Q: What does PBEsol on HSE06 geometries give for S on O's site in monoclinic ZrO2 (P21/c) (charge -1, spin 1/2, on the O site with 3 Zr at a mean 2.09 Å, about C1 symmetry, nucleus: Zr with 7 O at 2.07 to 2.28 Å, 3.17 Å from the atom with the most spin) (remark: hardly checked against measurements for such a metal; much of the isotropic part may be the PAW potential's error; the isotropic part is numerically unsure by about 3 MHz; the orbital term is left out, and may be large; the isotropic part lacks core polarization)?
A: The ⁹¹Zr isotropic hyperfine coupling constant is 22.4 MHz.